Relaxed structures from a DFT study of the aqueous cleavage of the Ge-O bond of GeF3-OGe(OH)3 (a cluster model of GeO2) by HF with H3O⁺; 3 further explicit waters, its parts already together

They can include metastable forms and fragments. Learned potentials proposed many of the starting structures.

An intermediate (4 F, 2 Ge, 13 H and 8 O atoms, charge +1, singlet), relaxed in B3LYP-D4 in a continuum of water:
27
pbc="F F F"
O 1.876 -1.241 -0.854
Ge 1.082 -1.453 0.724
O -0.53 -2.169 0.423
O 2.067 -2.305 1.902
O 0.713 0.128 1.401
Ge -0.706 1.094 1.77
F -1.1 1.539 3.418
F -1.896 1.49 0.544
F 0.159 2.657 1.515
F -1.205 0.689 -2.711
O 1.774 2.897 -0.676
O -2.162 -1.155 -1.55
O -1.779 -0.569 2.158
O 1.295 0.942 -2.189
H 2.839 -1.387 -0.828
H -0.552 -3.142 0.404
H 2.489 -3.105 1.543
H 1.463 1.764 -1.564
H 1.605 3.752 -1.104
H -2.968 -0.879 -1.083
H 1.194 2.876 0.116
H -1.555 -1.508 -0.854
H -1.63 -0.118 -2.178
H -1.585 -1.32 1.536
H -2.746 -0.459 2.213
H 0.314 0.878 -2.394
H 1.546 0.106 -1.684

The reactants' complex (4 F, 2 Ge, 13 H and 8 O atoms, charge +1, singlet), relaxed in B3LYP-D4 in a continuum of water:
27
pbc="F F F"
O 1.734 0.934 -2.07
Ge 0.322 -0.078 -2.242
O 0.506 -1.748 -1.631
O -0.149 0.031 -3.93
O -0.953 0.563 -1.137
Ge -2.519 -0.017 -0.695
F -3.276 1.128 0.354
F -3.572 -0.233 -2.051
F -2.513 -1.525 0.148
F -0.147 -1.751 2.562
O 2.436 0.717 0.573
O -1.121 0.376 2.847
O 0.109 1.972 1.113
O 1.617 -1.698 0.753
H 2.107 0.893 -1.153
H 0.96 -2.343 -2.254
H -0.93 -0.507 -4.146
H 1.171 -1.819 -0.144
H 3.262 1.008 0.991
H -0.699 1.022 2.208
H 1.707 1.293 0.917
H -0.619 -0.77 2.684
H -2.07 0.362 2.64
H -0.271 1.739 0.242
H 0.006 2.932 1.205
H 0.901 -1.737 1.471
H 2.002 -0.743 0.745
